Computed values

substitutional F on the N site at the 180° domain wall lying in the (21$\bar{3}$0) plane of wurtzite GaN, an IDB* with a kink every 2½ cells, whose step moves those kinks, charge +2, one defect per 87 Å² of wall | PBEsol on r2SCAN+rVV10 geometries (remark: not checked against measurements) | pristine-wall migration barrier for the same area of wall 1.095 eV
Nb in place of Hf at the 180° domain wall on (100) in polar orthorhombic (Pca21) HfO2, with the tetragonal pattern reversed and the polar layers in register, charge +1, defect at (0, 0, 0) of the non-polar parent's cell, one defect per 51 Å² of wall, wall moving with oxygen crossing the cation plane | HSE06 on r2SCAN+rVV10 geometries (remark: not checked against measurements) | pristine-wall migration barrier for the same area of wall 0.097 eV
La in place of Zr paired with a vacancy of O at the 180° domain wall on (010) in polar orthorhombic (Pca21) ZrO2, with the tetragonal pattern kept and the polar layers in register, charge +1, defect at (0, 0, 0) and (0.25, -0.25, -0.25) of the non-polar parent's cell, 3-fold O site, one defect per 54 Å² of wall, wall moving with oxygen staying in its cation tetrahedron | PBEsol on r2SCAN+rVV10 geometries (remark: not checked against measurements) | pristine-wall migration barrier for the same area of wall 0.098 eV